Calculated properties

* Y6RhS4 (Cmcm): r2SCAN 44 component of the elastic stiffness tensor in Voigt notation 36.3 GPa, 55 component of the elastic stiffness tensor in Voigt notation 42.9 GPa, 66 component of the elastic stiffness tensor in Voigt notation 65.7 GPa
* K2W2O7 (P21/c): r2SCAN 46 component of the elastic stiffness tensor in Voigt notation -1.0 GPa
* B1 NaCl: r2SCAN 11 component of the elastic stiffness tensor in Voigt notation 59.3 GPa, 12 component of the elastic stiffness tensor in Voigt notation 11.6 GPa, 44 component of the elastic stiffness tensor in Voigt notation 13.7 GPa [experiment: C11 = 48.7 GPa (cubic, single crystal, 298 K), C12 = 12.8 GPa (293 K), C44 = 12.6 GPa (single crystal, 298 K, adiabatic)]
* TaRhCu (Ama2): r2SCAN 11 component of the elastic stiffness tensor in Voigt notation 367 GPa, 12 component of the elastic stiffness tensor in Voigt notation 127 GPa, 13 component of the elastic stiffness tensor in Voigt notation 141 GPa, 22 component of the elastic stiffness tensor in Voigt notation 366 GPa, 23 component of the elastic stiffness tensor in Voigt notation 164 GPa, 33 component of the elastic stiffness tensor in Voigt notation 384 GPa
* FePt3Al (C2/c): r2SCAN 11 component of the elastic stiffness tensor in Voigt notation 330 GPa, 12 component of the elastic stiffness tensor in Voigt notation 179 GPa, 13 component of the elastic stiffness tensor in Voigt notation 149 GPa, 22 component of the elastic stiffness tensor in Voigt notation 283 GPa, 23 component of the elastic stiffness tensor in Voigt notation 161 GPa, 33 component of the elastic stiffness tensor in Voigt notation 352 GPa
* ZnAlSn (P4/nmm): r2SCAN 11 component of the elastic stiffness tensor in Voigt notation 90.1 GPa, 12 component of the elastic stiffness tensor in Voigt notation 61.2 GPa, 13 component of the elastic stiffness tensor in Voigt notation 51.0 GPa, 33 component of the elastic stiffness tensor in Voigt notation 90.2 GPa, 44 component of the elastic stiffness tensor in Voigt notation 13.2 GPa, 66 component of the elastic stiffness tensor in Voigt notation 21.8 GPa
* Ta10Ge6C (P-31m): r2SCAN 11 component of the elastic stiffness tensor in Voigt notation 387 GPa, 12 component of the elastic stiffness tensor in Voigt notation 159 GPa, 13 component of the elastic stiffness tensor in Voigt notation 123 GPa, 33 component of the elastic stiffness tensor in Voigt notation 391 GPa, 44 component of the elastic stiffness tensor in Voigt notation 102 GPa, 15 component of the elastic stiffness tensor in Voigt notation 10.3 GPa
* C5H9LiO2 (P21/c): r2SCAN+rVV10 46 component of the elastic stiffness tensor in Voigt notation -0.8 GPa
* Ag6TaNbTe8 (P-4m2): r2SCAN+rVV10 11 component of the elastic stiffness tensor in Voigt notation 36.5 GPa, 12 component of the elastic stiffness tensor in Voigt notation 19.5 GPa, 13 component of the elastic stiffness tensor in Voigt notation 12.5 GPa, 33 component of the elastic stiffness tensor in Voigt notation 43.8 GPa, 44 component of the elastic stiffness tensor in Voigt notation 8.5 GPa, 66 component of the elastic stiffness tensor in Voigt notation 15.6 GPa
* TiPd3In (C2/c): r2SCAN 11 component of the elastic stiffness tensor in Voigt notation 268 GPa, 12 component of the elastic stiffness tensor in Voigt notation 128 GPa, 13 component of the elastic stiffness tensor in Voigt notation 97.8 GPa, 22 component of the elastic stiffness tensor in Voigt notation 246 GPa, 23 component of the elastic stiffness tensor in Voigt notation 118 GPa, 33 component of the elastic stiffness tensor in Voigt notation 266 GPa
* La6SnTe5 (C2/m): r2SCAN+rVV10 46 component of the elastic stiffness tensor in Voigt notation 24.3 GPa
* Ba2AuIn3Sn4 (P-4m2): r2SCAN 11 component of the elastic stiffness tensor in Voigt notation 50.6 GPa, 12 component of the elastic stiffness tensor in Voigt notation 50.6 GPa, 13 component of the elastic stiffness tensor in Voigt notation 33.2 GPa, 33 component of the elastic stiffness tensor in Voigt notation 69.5 GPa, 44 component of the elastic stiffness tensor in Voigt notation 22.7 GPa, 66 component of the elastic stiffness tensor in Voigt notation 11.2 GPa